First-principles data

## BaMg2Cd4 [Pnma, No. 62]
r²SCAN results
magnetization M: 0.0 Bohr magnetons per atom

## Cu2Ag6Zn3Si2 [I-43m, No. 217]
r²SCAN results
magnetization M: 0.0 Bohr magnetons per atom

## ScSbTe3 [C2/c, No. 15]
r2SCAN+rVV10 results
magnetization M: 0.0 Bohr magnetons per atom

## RhSbSe [P213, No. 198]
r2SCAN+rVV10 results
magnetization M: 0.0 Bohr magnetons per atom

## KNa5AlAs3 [P21/c, No. 14]
r²SCAN results
magnetization M: 0.0 Bohr magnetons per atom

## LuSc2N2 [P-3m1, No. 164]
r2SCAN+D4 results
magnetization M: 0.0 Bohr magnetons per atom

## Pd2Te3 [R-3c, No. 167]
GGA-PBEsol results
magnetization M: 0.0 Bohr magnetons per atom

## Pb2TiO6 [P42/mnm, No. 136]
r2SCAN+U results
magnetization M: 0.0 Bohr magnetons per atom